Crystal, System, Functional, Remark, Segregation energy from a substitutional site in bulk Ir (negative if bound) (most stable site) [eV]
Zn at the Σ5 symmetric tilt grain boundary on the (310) plane with [001] tilt axis in fcc Ir, one solute atom per 0.94 nm², DFT-r2SCAN, this method missed its lab check, -0.31